At the RPBE//r2SCAN+rVV10 level, the reaction ZnEt* → Zn* + Et* (further dissociation; following ZnEt2 → ZnEt* + Et*; the grafted Zn is bonded to three Rh of the surface) on bare Rh(111) surface (0.99 nm² supercell) (remark: not checked against measurements; its electronic state is in doubt; r2SCAN+rVV10's magnetism here may be an artefact) shows a reaction energy (negative = exothermic) of 0.62 eV and an energy of reaction to the product, lowest-energy site found of 0.43 eV. According to DD-RSH-CAM, a Re-on-Ga substitution in CuAu-ordered AlGaAs₂ (ordered phase of the alloy) has a nearest-neighbour distance dNN of Re (neighbour: As), charge +2 of 2.40 Å, a displacement of Re from the lattice site in charge state +2 of 0.04 Å, a nearest-neighbour distance dNN of Re (neighbour: As), charge +1 of 2.39 Å, a displacement of Re from the lattice site in charge state +1 of 0.02 Å, a nearest-neighbour distance dNN of Re (neighbour: As), charge 0 of 2.39 Å and a displacement of Re from the lattice site in charge state 0 of 0.01 Å. At the r2SCAN+rVV10//rev-vdW-DF2 level, the reaction Al(hfac)Cl2* → Al(hfac)Cl* + Cl* on Al/Cu-terminated θ-CuAl2(101) (hfac: hexafluoroacetylacetonate) (remark: the same calculation in rev-vdW-DF2 missed its lab check; an earlier saddle may be higher) shows an energy of the activated complex relative to the reactant in the gas phase of -1.63 eV. At the r2SCAN ΔSCF on r2SCAN+rVV10 geometries level, a Sn atom (bonded to 4 N, and to O of the surface) of intact adsorbed Sn(NMe2)4 on bare MgO(100) (coverage 0.71 per nm²) (remark: not checked against measurements) shows a core-level Sn 3d5/2 binding-energy shift relative to Sn bonded to 4 N in gaseous Sn(NMe2)4 of -0.50 eV, an initial-state part of the Sn 3d5/2 shift (relative to Sn bonded to 4 N in gaseous Sn(NMe2)4) of 0.40 eV and a final-state (screening) part of the Sn 3d5/2 shift (relative to Sn bonded to 4 N in gaseous Sn(NMe2)4) of -0.90 eV. According to ωB97M-V//ωB97X-D3(BJ), the gas-phase dissociation TiCl3(dmp)⁺ → TiCl2(dmp)⁺ + Cl (dmp: 3-dimethylaminopropyl) (remark: not checked against measurements; the ion is at best metastable) has an E_diss at 0 K of 1.97 eV. According to harmonic transition-state theory on rev-vdW-DF2, the dissociation of Ni(cyclo[CCHCHCHCH])(NO)* into Ni(NO)* and cyclo[CCHCHCHCH]* on the Al-terminated NiAl(100) surface (remark: this method missed its lab check on barriers; an adsorbate's ring lies on the surface, and has nearly left its metal; a lower path, on which other bonds change too, may exist) has a log10 of the forward rate constant in s⁻¹ at 200 °C of 4.4, a log10 of the forward rate constant in s⁻¹ at 300 °C of 5.9 and a log10 of the forward rate constant in s⁻¹ at 400 °C of 7.0. At the DFT-HSE06 level, a •Ge≡Si3 dangling-bond center close to the SiO₂/relaxed Si₀.₇₅Ge₀.₂₅(001) interface (0.5 Å into the Si0.75Ge0.25 from interface 2, total charge +1, reaction: Ge-H → bare Ge + H in a nearby bond) (remark: one path at one site in one model; the products have a lower arrangement; this method missed its lab check) shows an ETS − EFS of 0.55 eV. At the DFT-PBEsol level, the band of the O-H stretch of OH bonded to Hf (the 2nd highest in wavenumber of 3 such; one mode per cell) at the reacting site before the step Hf-O-H* + AlMe3 → Hf-O-AlMe2* + CH4 (earlier: HfCl4 binds at O-H and loses Cl as HCl, then H2O replaces the grafted group's Cl with OH, releasing HCl (three times)) on hydroxylated α-cristobalite SiO₂(101) (single silanols, 4.9 OH/nm²) (1.6 nm² surface cell) shows an average interatomic distance in the bonds that stretch of 0.969 Å.